Experiment gives unstrained WB (β, Cmcm) a resistivity of 86 μΩ cm.
Q: What does PBEsol give for tungsten monoboride (WB) (I4_1/amd) (cell parameters taken from VB)?
A: The bulk resistivity at room temperature is 8.2 μΩ cm.

Q: What does PBEsol give for NbTiC2 (R3m)?
A: The Debye temperature (elastic) is 746.0 K.

Task: estimate the LDA result for ZnTi5 (P4/mmm).
Answer: calculated energy band gap 0.00 eV

Q: What does SevenNet-0 (machine-learned potential) give for Hf4AgCu (P4/mmm)?
A: The GH is 25.43 GPa, the isotropic Young's modulus in the Voigt–Reuss–Hill (VRH) scheme is 71.30 GPa, the single-crystal elastic constant C11 is 153.1 GPa, the single-crystal elastic constant C12 is 98.05 GPa, the single-crystal elastic constant C13 is 110.5 GPa and the single-crystal elastic constant C33 is 148.1 GPa.